First-principles data

When the reaction Cu(hfac)(vtms)(g) + Al(CH3)3(g) → Cu(s) + Al(hfac)(CH3)2(g) + vtms(g) + CH3(g) (hfac: hexafluoroacetylacetonate, vtms: vinyltrimethylsilane, SiC5H12) is calculated with ωB97M-V with measured sublimation enthalpies (remark: this method missed its lab check), the enthalpy of reaction at 298 K is -0.35 eV.
When the reaction Co(tmeda)Cl2(g) + H2O(g) → Co(s) + tmeda(g) + 1/2 O2(g) + 2 HCl(g) (tmeda: tetramethylethylenediamine) is calculated with ωB97M(2) with measured sublimation enthalpies (remark: the same calculation in ωB97M-V missed its lab check), the enthalpy of reaction at 298 K is 4.01 eV.
We ran ωB97M-V with measured sublimation enthalpies on the reaction Ru(EtCp)(dmpd)(g) + 10 O3(g) → Ru(s) + 14 CO2(g) + 8 H2(g) + 2 H2O(g) (dmpd: 2,4-dimethylpentadienyl) (remark: this method missed its lab check) and found that its enthalpy of reaction at 298 K is -81.03 eV.
We ran ωB97M(2) with measured sublimation enthalpies and rev-vdW-DF2's formation energy of the solid on the reaction Cu(hfac)2(g) + 4 [AlH(CH3)2]2(g) → CuAl2(s) + 2 AlH2(hfac)(g) + 4 Al(CH3)3(g) + 4 CH4(g) (hfac: hexafluoroacetylacetonate) (remark: the same calculation in ωB97M-V missed its lab check) and found that its enthalpy of reaction at 298 K is -3.32 eV.
We ran ωB97M(2) with measured sublimation enthalpies and rev-vdW-DF2's formation energy of the solid on the reaction 5 TiCpCl3(g) + 21 SiH3Cl(g) → Ti5Si3(s) + 5 CpH(g) + 18 SiH2Cl2(g) + 11 H2(g) (remark: the same calculation in ωB97M-V missed its lab check) and found that its enthalpy of reaction at 298 K is 3.11 eV.
We ran CCSD(T) with measured sublimation enthalpies and rev-vdW-DF2's formation energy of the solid on the reaction ScCp2Cl(g) + 8/3 SiH3Cl(g) → ScSi(s) + 1/6 SiCl4(g) + 2 CpH(g) + 3/2 SiCl2(g) + 3 H2(g) and found that its enthalpy of reaction at 298 K is 4.08 eV.
We ran ωB97M-V with measured sublimation enthalpies on the reaction IrCp(CO)2(g) → Ir(s) + 5/2 C2H2(g) + 2 CO(g) (remark: this method missed its lab check) and found that its enthalpy of reaction at 298 K is 5.47 eV.